DFT results

At the PBE level, K$_{3}$Cl$_{2}$Br (P-6m2) (with the lattice vectors of Rb$_{3}$Cl$_{2}$Br) (remark: without LO-TO splitting) shows a maximum zone-center phonon frequency (no LO-TO splitting) of 152 cm-1.
At the PET-OMat-S (machine-learned potential) level, IrCu (R-3m) shows a stiffness matrix element C44 of 65.09 GPa, a Poisson's ratio from the Hill-averaged bulk and shear moduli of 0.320, a polycrystalline P-wave velocity of 4.717 km s⁻¹, a polycrystalline shear wave velocity of 2.428 km s⁻¹ and a Debye temperature from elastic constants of 340.4 K.
At the LDA level, lead(II) selenide (PbSe) (Fm-3m) (with the lattice vectors of PbS) (remark: without LO-TO splitting) shows a maximum zone-center phonon frequency (no LO-TO splitting) of 107 cm-1. In the lab, unstrained PbSe (Fm-3m) shows a zone-centre TO phonon of 44 cm⁻¹ (300 K).
According to rev-vdW-DF2, SnGe$_{2}$N$_{4}$ (R3m) (remark: doubtful) has a hole conductivity effective mass (directional harmonic mean) of 0.884 m0.
At the PBE level, Co$_{4}$RuSi$_{10}$ (I4/mmm) shows a DOS within ~0.4 eV of E$_{F}$ of 0.402 states/eV per atom.
At the LDA level, cubic tantalum mononitride (remark: doubtful) shows a DOS within ~0.2 eV of E$_{F}$ of 0.370 states/eV per atom.
At the PBEsol level, Li$_{5}$NaP$_{2}$ (P3m1) (under biaxial strain of +2% in the (0001) plane) shows a lattice strain Δd/d$_{0}$ of the (0001) planes of -0.850 %.
At the MACE-MPA-0 (machine-learned potential) level, SnCdZn$_{3}$Ag$_{3}$ (Pmm2) (under biaxial strain of +0.8% in the (100) plane) shows a mean atomic volume of 19.3 Å^3/atom.
According to SevenNet-l3i5 (machine-learned potential), β-silver(I) telluride (under biaxial strain of -1.5% in the (001) plane) has an E(ε) − E(0) of 2.098 meV per atom and a mean in-plane stress (negative in compression) of -0.949 GPa.
At the PBE level, BST 50/50 (BaSrTi$_{2}$O$_{6}$) (P4/mmm) (under biaxial strain of -0.75% in the (100) plane) (remark: doubtful) shows a hole conductivity effective mass (directional harmonic mean) of 1.100 m0.
At the LDA level, Sn$_{5}$SiGe$_{6}$ (P3m1) shows a mean atomic volume of 26.1 Å^3/atom.
According to PBEsol, Zn$_{2}$GeHfO$_{6}$ (R3) (under biaxial strain of +1.6% in the (0001) plane) has a mean atomic volume of 10.8 Å^3/atom.
According to SevenNet-l3i5 (machine-learned potential), W$_{7}$Ru (Im-3m) has a lowest Γ-point phonon frequency excluding acoustic modes (imaginary reported as negative) of 102.4 cm-1.
At the PBEsol level, rock-salt CaTe (Fm-3m) (+2% uniaxial strain along [001], other dimensions held) shows an E(ε) − E(0) of 3.248 meV per atom and a uniaxial stress (+ tensile, − compressive) of 1.654 GPa.
At the PET-OMAD-S (machine-learned potential) level, AlGa$_{5}$As$_{6}$ (Cm) shows an enthalpy of formation of -0.33 eV/atom.
At the PBE+D3 level, Cu$_{2}$InNaO$_{4}$ (Amm2) shows an enthalpy of formation of -0.92 eV/atom.
According to WC, Sn2CSi5 (Cmm2) (-3% uniaxial strain along [100], other dimensions held) has a uniaxial stress (+ tensile, − compressive) of -4.365 GPa.
According to PBEsol, Co$_{4}$V$_{3}$TiSi$_{4}$ (Pm) (+1.6% strain along [100], no Poisson relaxation) has a DOS within ~0.4 eV of E$_{F}$ of 0.761 states/eV per atom, an E(ε) − E(0) of 3.102 meV per atom and a uniaxial stress (+ tensile, − compressive) of 5.273 GPa.
According to r2SCAN, GaScO$_{3}$ (R32) (with the lattice vectors of ScAlO$_{3}$) has an average electron effective mass of 0.60 m0.
According to PBEsol, silver(I) sulfide (Ag$_{2}$S) (Cmcm) (under biaxial strain of -2.4% in the (001) plane) has a longest center-to-vertex distance in the S coordination polyhedron of 2.567 Å.
At the MACE-MPA-0 (machine-learned potential) level, ScBiRu2O6 (R3) shows a lowest Γ-point phonon frequency excluding acoustic modes (imaginary reported as negative) of 109.3 cm-1.
According to PBE, BaCaHf2O6 (Amm2) (remark: doubtful: it includes the strain energy of another functional's geometry) has an enthalpy of formation of -3.25 eV/atom.
At the r²SCAN0 level, AsScSeTe$_{2}$ (R3m) shows a theoretical minimum vertical band gap of 0.919 eV.
According to rev-vdW-DF2, a sheet of Ge$_{2}$SeTe (biaxially strained in plane by +3%) has an average electron effective mass of 0.26 m0.
At the PBE level, NiAgAsBr (R3m) (P = 3 GPa) shows a (V − V$_{0}$)/V$_{0}$ of -4.723 %.
According to PBEsol+SOC, cadmium(II) sulfide (CdS) (P6$_{3}$mc) (remark: doubtful: it includes the strain energy of another functional's geometry) has an enthalpy of formation of -0.62 eV/atom. In the lab, CdS (α (hexagonal), P63mc) shows a formation enthalpy of -162 kJ/mol (298 K).
At the PBE level, TaVC2 (P-6m2) (-1% uniaxial strain along [0001]) shows a DOS within ~0.2 eV of E$_{F}$ of 0.447 states/eV per atom, an E(ε) − E(0) of 1.074 meV per atom and a uniaxial stress (+ tensile, − compressive) of -3.394 GPa.
According to PBEsol, Au$_{8}$O$_{3}$S (P-42m) (under biaxial strain of +0.8% in the (001) plane) has a lattice strain Δd/d$_{0}$ of the (001) planes of -1.472 %.
At the rSCAN level, LaTi2TaO8 (I-4m2) (remark: doubtful: it includes the strain energy of another functional's geometry) shows an enthalpy of formation of -3.26 eV/atom.
At the PET-MAD-S 1.6 (machine-learned potential) level, Ga$_{3}$In$_{2}$AsN$_{4}$ (P1) (under uniaxial strain of +0.8% in the [001] direction) shows a mean atomic volume of 14.9 Å^3/atom.
According to SevenNet-0 (machine-learned potential), Sn2SSe (P4/mmm) (+0.8% uniaxial strain along [100]) (remark: without LO-TO splitting) has a maximum zone-center phonon frequency (no LO-TO splitting) of 69 cm-1.
According to HSE06@PBE, wurtzite CdSe (P63mc) (+3% uniaxial strain along [0001], other dimensions held) has a theoretical minimum vertical band gap of 1.304 eV. Experimentally, unstrained CdSe (hexagonal, P63mc) has a band gap of 1.74 eV.